DFT results

* MgVBe2 (#25): r2SCAN volume 14 Å³ per atom
* Nb4ReZnSi9 (#5): r2SCAN volume 14 Å³ per atom
* K3Mg4Ga4(NO)F24·H2O (#1): r2SCAN volume 14 Å³ per atom
* Cu2PdSi (#15), non-spin-polarized: r2SCAN volume 13 Å³ per atom
* Pt2CuGa (#59): r2SCAN volume 14 Å³ per atom
* NaTiVO5 (#14), non-spin-polarized: r2SCAN volume 13 Å³ per atom
* YCr (#57): r2SCAN volume 24 Å³ per atom
* RuSiO4 (#4): r2SCAN volume 11 Å³ per atom
* TmWO3(PO4) (P-1): r2SCAN+rVV10 volume 12 Å³ per atom
* ScSn2Bi3 (#166): r2SCAN+rVV10 volume 30 Å³ per atom
* Y2MgMoO6 (#14): r2SCAN volume 12 Å³ per atom
* Mn3AgAsTe2 (#129): r2SCAN+rVV10 volume 24 Å³ per atom
* NbNi3Se5 (#12): r2SCAN+rVV10 volume 18 Å³ per atom
* YAu3O6 (P2/m): r2SCAN volume 14 Å³ per atom
* In2GeSe5 (P21/c): r2SCAN+rVV10 volume 34 Å³ per atom
* Si3B22C4 (Cm): r2SCAN volume 8 Å³ per atom